orthorhombic Al₂NbRu₃ in Cmmm, orthorhombic; r2SCAN; resistivity at 300 K: 8.9 μΩ cm
tetragonal BaLaPd₂ in P4/mmm, tetragonal; PBEsol; resistivity at 300 K: 29.2 μΩ cm
tetragonal CuP₂Y in I4̄m2, tetragonal; r2SCAN; resistivity at 300 K: 87.0 μΩ cm
tetragonal CuGeTi in P4/nmm, tetragonal, on the lattice of ZrCuGe; r2SCAN; resistivity at 300 K: 27.4 μΩ cm